BaTeS$_3$ [Pnma] was studied in derived from AMSET without the carriers' screening of phonons (r²SCAN's bands fitted to HSE06's, with spin-orbit coupling), and from the phonons' Boltzmann equation (r²SCAN), where its peak figure of merit with electrons at 600 K for the lattice scaled from 300 K equals 0.365.

Within derived from AMSET without the carriers' screening of phonons (r²SCAN's bands fitted to HSE06's, with spin-orbit coupling), and from the phonons' Boltzmann equation (r²SCAN+rVV10), ZnBeTe2 [I-42d] (temperature: 600, bands: hse06, carriers: electrons, doping: 19) is found to have a peak figure of merit with electrons at 600 K for the lattice scaled from 300 K of 0.201.

Within derived from AMSET without the carriers' screening of phonons (r²SCAN's bands fitted to HSE06's, with spin-orbit coupling), and from the phonons' Boltzmann equation (r²SCAN+rVV10), Zn$_2$MgSe$_3$ [Cmc2$_1$] (temperature: 300) is found to have a peak figure of merit with electrons at 600 K for the lattice scaled from 300 K of 0.0424.

Within derived from AMSET without the carriers' screening of phonons (r²SCAN's bands fitted to HSE06's, with spin-orbit coupling), and from the phonons' Boltzmann equation (r²SCAN+rVV10), Cd$_2$MgSe$_3$ [Imm2] is found to have a peak figure of merit with electrons at 600 K for the lattice scaled from 300 K of 0.091.

Bi2OS2 [P4/nmm] was studied in derived from AMSET without the carriers' screening of phonons (r²SCAN's bands fitted to HSE06's, with spin-orbit coupling), and from the phonons' Boltzmann equation (r²SCAN+rVV10), where its peak figure of merit with electrons at 600 K for the lattice scaled from 300 K equals 0.53.

Within derived from AMSET without the carriers' screening of phonons (r²SCAN's bands fitted to HSE06's, with spin-orbit coupling), and from the phonons' Boltzmann equation (r²SCAN+rVV10), BiGeTe3 [P-31m] is found to have a peak figure of merit with electrons at 600 K for the lattice scaled from 300 K of 0.206.

Within derived from AMSET without the carriers' screening of phonons (r²SCAN's bands fitted to HSE06's, with spin-orbit coupling), and from the phonons' Boltzmann equation (r²SCAN+rVV10), Hf$_2$N$_2$S [Immm] is found to have a peak figure of merit with electrons at 600 K for the lattice scaled from 300 K of 0.121.

Rb2Te3 [Pnma] was studied in derived from AMSET without the carriers' screening of phonons (r²SCAN's bands fitted to HSE06's, with spin-orbit coupling), and from the phonons' Boltzmann equation (r²SCAN), where its peak figure of merit with electrons at 600 K for the lattice scaled from 300 K equals 1.533.

GaOF [Pmn21] was studied in derived from AMSET without the carriers' screening of phonons (r²SCAN's bands fitted to HSE06's, with spin-orbit coupling), and from the phonons' Boltzmann equation (r²SCAN), where its peak figure of merit with electrons at 600 K for the lattice scaled from 300 K equals 0.0467.

ScCuBaS$_3$ [Cmcm] was studied in derived from AMSET without the carriers' screening of phonons (r²SCAN's bands fitted to HSE06's, with spin-orbit coupling), and from the phonons' Boltzmann equation (r²SCAN), where its peak figure of merit with electrons at 600 K for the lattice scaled from 300 K equals 0.13.

Within derived from AMSET without the carriers' screening of phonons (r²SCAN's bands fitted to HSE06's, with spin-orbit coupling), and from the phonons' Boltzmann equation (r²SCAN), ZnCu$_2$GeSe$_2$S$_2$ [C2] is found to have a peak figure of merit with electrons at 600 K for the lattice scaled from 300 K of 0.169.

imiterite (HgAg$_2$S$_2$) [P2$_1$/c] was studied in derived from AMSET without the carriers' screening of phonons (r²SCAN's bands fitted to HSE06's, with spin-orbit coupling), and from the phonons' Boltzmann equation (r²SCAN+rVV10), where its peak figure of merit with electrons at 600 K for the lattice scaled from 300 K equals 0.576.